Computed values

formula & symmetry & functional & remark & mixing enthalpy with respect to C2/c RbAlS2 and C2/c RbAlSe2 [meV per atom] \\
\hline
Al2Rb2SSe3 & P1, no. 1 & HSE12s & doubtful: it includes the strain energy of another functional's geometry & 1.442 \\